Simulation summary

1. Mg₈PdPt₂ (Immm): r2SCAN ρ_calc 5.76 g/cm^3, formation energy with respect to competing phases 34 meV/atom, energy of cohesion 3.21 eV atom⁻¹, density of states at the Fermi level 0.30 per eV per atom
2. Cu2SnTe3 (Imm2): HSE06 calculated minimum vertical gap between the valence and conduction bands 0.30 eV
3. tsumoite (BiTe): r²SCAN+rVV10 ρ_calc 8.00 g/cm^3, formation energy with respect to competing phases 4 meV/atom, energy of cohesion 2.75 eV atom⁻¹, density of states at the Fermi level 0.02 per eV per atom [expt.: density 8.16 g/cm³ (tsumoite, measured specific gravity)]
4. (110)-oriented ZnFeCrO₄ spinel surface (Imma): r²SCAN+U (remark: may be polar) surface energy σ 1.66 J/m²